DFT results

compound & symmetry & method & min. optical phonon freq. at Γ (imag. as negative) [1/cm] \\
\hline
NbBiCa2O6 & Amm2, No. 38 & SevenNet-0+D3(BJ) (machine-learned potential) & 37.78 \\